Computed values

HSE06 run on m-hafnium dioxide, C–Sn defect pair (C_O–Sn_Hf), charge -1, spin 1/2, on the O site with 4 Hf at a mean 2.20 Å, about C1 symmetry, nucleus: Sn with 5 O at 2.05 to 2.34 Å and 1 C at 2.06 Å, part of the defect, 2.06 Å from the atom with the most spin (remark: this charge is never the stable one; the isotropic part lacks core polarization) finished: A(¹¹⁹Sn) principal value (smallest in magnitude) = 611 MHz, intermediate-magnitude principal component of the tin-119 hyperfine interaction = 629 MHz, A(¹¹⁹Sn) principal value (largest in magnitude) = 644 MHz
HSE06 run on cassiterite (tin(IV) oxide), Ta–vacancy defect pair (Ta_Sn–V_Sn), charge -2, spin 1/2, about C1 symmetry, nucleus: Sn with 6 O at 2.06 to 2.08 Å, 3.57 Å from the atom with the most spin (remark: the isotropic part lacks core polarization) finished: A(¹¹⁹Sn) principal value (smallest in magnitude) = 21.0 MHz, intermediate-magnitude principal component of the tin-119 hyperfine interaction = 22.9 MHz, A(¹¹⁹Sn) principal value (largest in magnitude) = 24.1 MHz
HSE06 run on zinc-blende SiGe [F-43m], Sn on Ge's site next to a vacancy of Si, an ordered alloy, charge 0, spin 1, about C3v symmetry, nucleus: Sn with 3 Si at 2.69 to 2.70 Å, part of the defect, 3.12 Å from the atom with the most spin (remark: the ground state is unsure; probably depends on the cell's size; the isotropic part lacks core polarization) finished: A(¹¹⁹Sn) principal value (smallest in magnitude) = 291 MHz, intermediate-magnitude principal component of the tin-119 hyperfine interaction = 291 MHz, A(¹¹⁹Sn) principal value (largest in magnitude) = 307 MHz